Computed values

formula  case  method  remark  calculated doping-induced band gap change between the host-like band edges [eV]
AlAs (space group F-43m) doped with 3.4×10²⁰ cm⁻³ S occupying 1.56% of the As sublattice  periodically doped with neutral impurities, r2SCAN cell parameters from before doping, excluding SOC  TASK on r²SCAN geometries  the same calculation in HSE06 missed its lab check  -0.031
GaAs (F-43m) with Tl on 3.12% of the Ga sites (6.9×10²⁰ cm⁻³)  periodic array of neutral dopants, at the undoped r2SCAN lattice, no spin-orbit coupling  r²SCAN  the same calculation in HSE06 missed its lab check  -0.040